Simulation summary

* Pd6Ge2Si in P-6, hexagonal: rSCAN (remark: doubtful: it includes the strain energy of another functional's geometry) energy of formation -0.58 eV/atom